Calculated properties

When gaseous Hf(OH) (name: hydroxohafnium) is calculated with PBE0-D3(BJ)//ωB97X-D3(BJ) (remark: not checked against measurements), the ionization energy without geometry relaxation is 6.55 eV and the adiabatic ionization energy is 6.43 eV.
When one Na atom on suspended single-layer 1H-WSe₂ containing one W vacancy (where it lands from above, in a periodic sheet of 80 atoms) is calculated with r2SCAN+rVV10, the HOMO level, with the atom-side vacuum level as zero is -4.42 eV and the lowest unoccupied eigenvalue aligned to the electrostatic vacuum potential on the atom's side is -4.06 eV.
We ran DD-PBE0 on r2SCAN+rVV10 geometries on anatase TiO2 with 1 Ba for Ti and 2 F for O in 16 formula units (lowest arrangement found, stress-free, space group P-4m2) (remark: not checked against measurements) and found that its calculated band gap Eg is 3.58 eV.
We ran optB88-vdW//rev-vdW-DF2 on CH₃CC* → CH₂CC* + H* on the Si-terminated tetragonal MoSi₂(112) surface (remark: not checked against measurements; the surface itself rearranges) and found that its ΔrE for separately adsorbed species is 0.45 eV.
We ran DFT (r2SCAN) on Pca2₁ HfO₂ with 6.25% Ba on cation sites, compensated by vacancies on 3.12% of O sites ((001) film at +2% biaxial strain, one quasi-random Hf30Ba2O62 cell) (remark: not checked against measurements) and found that its one third of the trace of the static dielectric tensor at fixed strain is 26.1, its out-of-plane static dielectric constant at fixed strain is 27.5, its one third of the trace of the optical dielectric tensor is 4.61, its static relative permittivity εr along the long axis a at constant strain is 23.2, its static dielectric constant along b at fixed strain is 27.6 and its static dielectric tensor component ε33 at fixed strain, with 3 along the polar axis c is 27.5.
We ran r2SCAN ΔSCF on r2SCAN+rVV10 geometries on an N atom (bonded to 2 H and C, and to Ir of the surface) of intact adsorbed aniline on O-covered Ir(111) (0.25 ML, fcc sites, 2×2) (coverage 0.98 per nm²) (remark: its lab check passed, but had no case like this; a bond of the surface opens) and found that its N 1s binding energy (referenced to the Fermi level, calibrated to one measured line) is 400.31 eV.
We ran LAK on r2SCAN geometries on an O atom (bonded to 1 In, 1 Ga and 1 Zn at 1.79 to 2.03 Å) in amorphous In-Ga-Zn oxide (In:Ga:Zn = 4:2:3) (defect-free, quenched sample 4) (remark: such values missed their lab check; a learned potential made the glass) and found that its ¹⁷O quadrupolar coupling constant C_Q is 3.23 MHz.
When the HI(a) → H(a) + I(a) dissociation step on the Al/Ir-terminated IrAl(110) facet is calculated with rev-vdW-DF2 (remark: this method missed its lab check; the saddle is mainly another motion than the bond's breaking), the Ea from the adsorbed reactant is 0.01 eV and the apparent activation barrier, referenced to the gas-phase reactant is -0.61 eV.